| formula | space group | case | functional | remark | result |
|---|---|---|---|---|---|
| reaction Ru(Me-amd)(CO)* → Ru(Me-amd)* + CO* on Ru(10-15) | - | Me-amd: N,N'-dimethylacetamidinate | harmonic transition-state theory on rev-vdW-DF2 | this method missed its lab check on barriers | log10 of the forward rate constant in s⁻¹ (200 °C) 11.4; log10 of the forward rate constant in s⁻¹ (300 °C) 11.6; log10 of the forward rate constant in s⁻¹ (400 °C) 11.8; log10 of the backward rate constant in s⁻¹ (300 °C, per site at unit coverages) 10.5 |
| ZrCl<sub>4</sub> on the clean rutile SnO<sub>2</sub>(110) surface | - | coverage 0.78 per nm², reacted: split into ZrCl3 (on O and Sn) and Cl (on Sn), 1 Zr-Cl bond opened | r2SCAN+rVV10 | not checked against measurements; depends on the slab's thickness; other products may be lower | reactive adsorption energy from the gas (negative if exothermic) -4.21 eV |
| 2H-MoS2 | P63/mmc | Ge on Mo's site | hybrid DFT (HSE06) | - | distance from the Ge atom to its nearest neighbour, S (charge -1) 2.38 Å; displacement of the Ge atom from the lattice site (charge -1) 0.05 Å; distance from the Ge atom to its nearest neighbour, S (charge -2) 2.38 Å; displacement of the Ge atom from the lattice site (charge -2) 0.03 Å |
| bare C54-TiSi2(001) | - | surface Si atom (bonded to 4 Ti and 3 Si, and to Zn of the adsorbate; level with the adsorbate-free surface's top heavy atom; one of 2 alike) beside intact adsorbed ZnEt2, coverage 0.64 per nm² | r2SCAN+rVV10 | the thin slab distorts; the surface is metastable, as it has a lower form | shortest bond length Si-Ti 2.50 Å; longest bond length Si-Ti 2.83 Å; shortest bond length Si-Si 2.53 Å; longest bond length Si-Si 2.60 Å; bond length Si-Zn (to the adsorbate) 2.42 Å |